DFT results

Q: What does r2SCAN give for the (221) facet of monoclinic Zr8C3N2 (C2/m, No. 12) (terminated by Zr8C3N2 over Zr8C3N2)?
A: The isotropic surface stress f (tensile positive) is 2.5 N/m.

Task: estimate the r2SCAN result for the (111) facet of perovskite-type YRh3B (Pm-3m, No. 221) (terminated by a half-occupied layer of B over YRh3).
Answer: isotropic surface stress f (tensile positive) 1.9 N/m

Q: What does r2SCAN give for the (0001) surface of Mg4Pd3Au (R-3m) (ending in half a plane of Au over Mg)?
A: The isotropic surface stress f (tensile positive) is 1.5 N/m.

Q: What does r2SCAN give for the (041) surface of Pt5Al3 (Pbam) (ending in Pt2Al over PtAl)?
A: The isotropic surface stress f (tensile positive) is 3.8 N/m.

Task: estimate the r2SCAN result for the (011) facet of orthorhombic TaNb4C5 (Immm, No. 71) (terminated by a half-occupied layer of C over Nb, C, Nb, C and Ta).
Answer: isotropic surface stress f (tensile positive) 1.6 N/m

Q: What does r2SCAN give for the (100) surface of fluorite-type CoSi2 (Fm-3m) (ending in half a plane of Co over 2 Si)?
A: The isotropic surface stress f (tensile positive) is 0.8 N/m.

Task: estimate the r2SCAN result for the (10-10) facet of hexagonal Mo9Se11 (P63/m, No. 176) (terminated by Se over 2 Se).
Answer: isotropic surface stress f (tensile positive) 0.0 N/m

Q: What does r2SCAN+rVV10 give for the (11-26) facet of trigonal BiSiTe3 (P-31m, No. 162) (terminated by Te (out of BiSiTe3) over Si0.5Te1.5 (out of BiSiTe3), BiSi0.5Te1.5 (out of BiSiTe3), BiSiTe2 (out of BiSiTe3) and BiSiTe3)?
A: The isotropic surface stress f (tensile positive) is 0.1 N/m.

Q: What does r2SCAN+rVV10 give for the (100) facet of pyrite-type MnTe2 (terminated by a half-occupied layer of Mn over Te)?
A: The isotropic surface stress f (tensile positive) is -0.1 N/m.

Q: What does r2SCAN give for the (101) facet of tetragonal Nb5Ge3 (terminated by Nb over Ge)?
A: The isotropic surface stress f (tensile positive) is 1.3 N/m.

Q: What does r2SCAN give for the (110) facet of orthorhombic Ag2AsOF5 (Imm2, No. 44) (terminated by F over Ag)?
A: The isotropic surface stress f (tensile positive) is -0.1 N/m.

Task: estimate the r2SCAN result for the (10-10) facet of hexagonal LaNiP (P63/mmc, No. 194) (terminated by Ni (out of NiP) over P (out of NiP) and 2 La).
Answer: isotropic surface stress f (tensile positive) 0.0 N/m